First-principles data

[r2SCAN meta-GGA] hexagonal LiAtO3 (P6_3): mean electron effective mass = 0.61 electron masses
[r²SCAN+U] triclinic TiV7O12 (P1): mean electron effective mass = 17.00 electron masses
[r2SCAN meta-GGA] Sr2H3B5O11 (C2): mean electron effective mass = 0.58 electron masses
[HSE06 with spin–orbit coupling] luzonite Cu3AsS4: mean electron effective mass = 0.48 electron masses
[r²SCAN+rVV10] tetragonal Ba2Ca2SbAsO (I4mm): mean electron effective mass = 0.23 electron masses
[r2SCAN meta-GGA] rhombohedral CsPb2PuO6 (R3): mean electron effective mass = 17.00 electron masses
[r²SCAN+U] monoclinic Na2MgCo3O8 (C2/m): mean electron effective mass = 1.40 electron masses
[r2SCAN meta-GGA] tetragonal YbPO4 (I4_1/a): mean electron effective mass = 50.00 electron masses
[r²SCAN+rVV10] orthorhombic K2S5 (P2_12_12_1): mean electron effective mass = 1.60 electron masses
[r²SCAN+rVV10] Rb2CoCrS4 (Fddd): mean electron effective mass = 4.90 electron masses
[r2SCAN meta-GGA] tetragonal Na2Cm2Ti3O10 (I4/mmm): mean electron effective mass = 0.66 electron masses
[r2SCAN meta-GGA] tetragonal Be2SnSiAs4 (I-4): mean electron effective mass = 0.34 electron masses
[r2SCAN meta-GGA] monoclinic GaAl3N4 (Pm): mean electron effective mass = 0.29 electron masses
[r²SCAN+rVV10] orthorhombic Y4SeS5 (Immm): mean electron effective mass = 0.36 electron masses
[r2SCAN meta-GGA] rhombohedral KCa3SbO6 (R-3c): mean electron effective mass = 0.44 electron masses
[r2SCAN meta-GGA] monoclinic LiAgF4 (C2/m): mean electron effective mass = 1.20 electron masses
[r2SCAN meta-GGA] orthorhombic Ca3(PO4)2 (Amm2): mean electron effective mass = 0.68 electron masses
[r²SCAN+rVV10] monoclinic Cs4HClF2 (P2/m): mean electron effective mass = 0.77 electron masses
[r2SCAN meta-GGA] orthorhombic KSb3O4Cl2 (Amm2): mean electron effective mass = 0.66 electron masses
[r2SCAN meta-GGA] monoclinic Rb2BrF7 (C2/c): mean electron effective mass = 8.70 electron masses
[r²SCAN+rVV10] monoclinic YCuMgTe3 (P2_1/m): mean electron effective mass = 0.34 electron masses
[r2SCAN meta-GGA] K3IO5 (P4/nmm): mean electron effective mass = 0.76 electron masses
[r²SCAN+rVV10] monoclinic Tl3Sr2PaS6 (C2/m): mean electron effective mass = 27.00 electron masses
[r2SCAN meta-GGA] rhombohedral Na3Ir(NO2)6 (R-3m): mean electron effective mass = 6.90 electron masses
[r²SCAN+U+rVV10] CsLiFeCl4 (P-1): mean electron effective mass = 23.00 electron masses
[r2SCAN meta-GGA] orthorhombic Pb(OH)Cl (Pnma): mean electron effective mass = 0.96 electron masses
[r²SCAN+rVV10] Cd4SeS3 (Pmn21): mean electron effective mass = 0.15 electron masses
[r²SCAN+rVV10] triclinic C14H12N2O3 (P-1): mean electron effective mass = 4.30 electron masses
[r²SCAN+rVV10] orthorhombic GeO (Imm2): mean electron effective mass = 0.80 electron masses
[r²SCAN+rVV10] monoclinic Cs3La2YSe6 (C2/m): mean electron effective mass = 0.55 electron masses
[r²SCAN+rVV10] tetragonal Cs2NpI5Br (I4mm): mean electron effective mass = 7.90 electron masses
[r2SCAN meta-GGA] trigonal La6MgSn2S14 (P3): mean electron effective mass = 2.20 electron masses